First-principles data

We ran r2SCAN0 on GaB2As3 (Cm) and found that its computed band gap is 1.97 eV.